DFT results

wurtzite GaN, rhenium dopant on a gallium site, 1 out of 18
functional: r2SCAN
substitutional energy: 5.25 eV

CrNiN₂ (110) surface [I4̄2d, No. 122], 4.5 Å slab
functional: LDA
remark: doubtful: it includes the strain energy of another functional's geometry
surface energy per unit area: 1.97 J/m2

MnVCrWO₈ [Cmm2, No. 35]
functional: r2SCAN
remark: doubtful: the average over energy may be far from the value at the Fermi level itself, and can even change the other way
near-Fermi-level density of states (DOS, window half-width ≈ 0.4 eV): 0.233 states/eV per atom

KSeO4 [P-1]
functional: HSE06
enthalpy of formation: -0.96 eV atom⁻¹

YIr₂Si₂ [Cmme, No. 67], tantalum dopant on an yttrium site, 1 out of 6
functional: r2SCAN
substitutional energy: 3.14 eV

BaAu₂GeTe₄ (010) surface [I222, No. 23], 7.9 Å slab
functional: PBEsol
calculated band gap: 0.83 eV

Nb₂WCo₉ [P4/mmm, No. 123]
functional: r2SCAN
near-Fermi-level density of states (DOS, window half-width ≈ 0.4 eV): 0.786 states/eV per atom

LaAu₃As₂ [P1̄, No. 2], lutetium dopant on a lanthanum site, 1 out of 4
functional: PBEsol
substitutional energy: 1.17 eV